1. CoSbTe (P21/c): r2SCAN+rVV10 magnetic moment per atom 0.00 μB per atom
2. Cs6AlSb3 (P21/m): r2SCAN+rVV10 magnetic moment per atom 0.00 μB per atom
3. KCd4As3 (P4/mmm): r2SCAN+rVV10 magnetic moment per atom 0.00 μB per atom
4. (POCl3)(P4O9) (Cm): r2SCAN+D4 magnetic moment per atom 0.00 μB per atom
5. vacancy-ordered double perovskite Rb2HfCl6: r2SCAN0 magnetic moment per atom 0.00 μB per atom
6. Li4Ni2Ga2Ge (P3m1): r2SCAN magnetic moment per atom 0.00 μB per atom
7. Li9Cr2N7 (C2): r2SCAN magnetic moment per atom 0.00 μB per atom
8. Y6Ni16Si7 (Fm-3m): r2SCAN magnetic moment per atom 0.00 μB per atom
9. KHgBi (Pnma): LDA magnetic moment per atom 0.00 μB per atom
10. Y4Zn2Bi3 (P63/mmc): r2SCAN magnetic moment per atom 0.09 μB per atom
11. Fe3O3(BO3) (P63/m): HSE06 magnetic moment per atom 0.00 μB per atom
12. KMoF4 (Cmcm): r2SCAN+U magnetic moment per atom 0.00 μB per atom
13. Ni6BP2 (P-62m): r2SCAN magnetic moment per atom 0.00 μB per atom
14. ZnS2O7 (P21): r2SCAN magnetic moment per atom 0.00 μB per atom
15. cubic perovskite CsSnCl3: PBE magnetic moment per atom 0.00 μB per atom
16. Ta6Ni7Ga6 (P-4m2): PBE magnetic moment per atom 0.00 μB per atom
17. BaPb3I8 (R-3m): r2SCAN+rVV10 magnetic moment per atom 0.00 μB per atom
18. CsCaZnCl5 (P-1): r2SCAN+rVV10 magnetic moment per atom 0.00 μB per atom
19. LuPaRh2 (P21/c): r2SCAN magnetic moment per atom 0.00 μB per atom
20. Hg3O2(TeO3) (P3m1): r2SCAN+rVV10 magnetic moment per atom 0.00 μB per atom
21. RbCr3O8 (P-3): r2SCAN+U (remark: the magnetic order is undecided) magnetic moment per atom 0.25 μB per atom
22. NdCdAsO (P4/nmm): PBE (remark: 4f moments left out) magnetic moment per atom 0.00 μB per atom
23. BiMgO2Cl (Amm2): r2SCAN+rVV10 magnetic moment per atom 0.00 μB per atom
24. VCoNi5 (Cm): r2SCAN (remark: the magnetic order is undecided) magnetic moment per atom 0.54 μB per atom
25. CuBS2 (Pmc21): r2SCANh magnetic moment per atom 0.00 μB per atom
26. MnAu (Pmn21): r2SCAN magnetic moment per atom 0.00 μB per atom
27. Tl2WO4 (I4/mmm): HSE06 magnetic moment per atom 0.00 μB per atom
28. CaEuSc2O5 (Cmcm): r2SCAN magnetic moment per atom 0.00 μB per atom
29. Al5C3N (R-3m): r2SCAN magnetic moment per atom 0.00 μB per atom
30. Rb2FeF4 (I4/mmm): r2SCAN+U magnetic moment per atom 0.00 μB per atom
31. CsY(CN2)2 (R-3m): r2SCAN+rVV10 magnetic moment per atom 0.00 μB per atom
32. CaAgBr3 (R-3): optB86b-vdW magnetic moment per atom 0.00 μB per atom